Calculated properties

Nb₄CP₃ (P6₃/mmc) / PBEsol / formation energy from the elements -0.99 eV atom⁻¹
Ta₄CN₃ (P6̄m2) / r2SCAN / formation energy from the elements -1.09 eV atom⁻¹
TaInO₃ (Fd3̄m) / r2SCAN / formation energy from the elements -2.44 eV atom⁻¹
CuBO2 (I-42d) / HSE06 / formation energy from the elements -1.59 eV atom⁻¹